- bare Ru(0001), band of the bend of CH bonded to two C and Ru (the 6th highest in wavenumber of 6 such; 3 modes per cell) at the reacting site before the step C5H5* → C5H4* + H* (earlier: Cp is adsorbed alone), 1.0 nm² cell: rev-vdW-DF2 (remark: not checked against measurements) infrared intensity (per cell, field normal to the surface) 14 km/mol
- Q³ α-cristobalite SiO<sub>2</sub>(101) surface (4.9 SiOH nm⁻²), band of the Hf-O stretch of OH bonded to Hf (the highest in wavenumber of 3 such; one mode per cell) at the reacting site before the step Hf-O-H* + AlMe3 → Hf-O-AlMe2* + CH4 (earlier: HfCl4 binds at O-H and loses Cl as HCl, then H2O replaces the grafted group's Cl with OH, releasing HCl (three times)), lateral cell size 1.6 nm²: rev-vdW-DF2 (remark: not checked against measurements; less sure, as it couples to atoms that were held) infrared intensity (per cell, field normal to the surface) 37 km/mol
- Si(100)-(2×1), with one H on each dimer atom, band of the antisymmetric C-H stretch of CH3 bonded to O (6 modes per cell) at the reacting site after the step Si-H* + Hf(OMe)4 → Si-Hf(OMe)3* + MeOH, 1.2 nm² cell: r2SCAN+rVV10 (remark: not checked against measurements; the product may have lower forms) infrared intensity (per cell, field normal to the surface) 60 km/mol
- (0001)-oriented β-Si<sub>3</sub>N<sub>4</sub> with 6.0 NH<sub>2</sub> and 6.0 NH surface species per nm², band of the bend of NH bonded to two Si (the 2nd highest in wavenumber of 4 such; one mode per cell) at the reacting site after the step N-H* + SiCl4 → N-SiCl3* + HCl, lateral cell size 1.5 nm²: r2SCAN+rVV10 (remark: not checked against measurements; the product may have lower forms) infrared intensity (per cell, field normal to the surface) 0.1 km/mol